| compound | symmetry | case | theory | surface energy [J/m2] |
|---|---|---|---|---|
| Mg3In2Ga | Cmmm | (010) slab, 6.8 Å film | DFT-PBEsol | 0.73 |
| Mg4La2PtCu | Amm2 | (010) slab, 8.7 Å film | r2SCAN+SOC | 1.01 |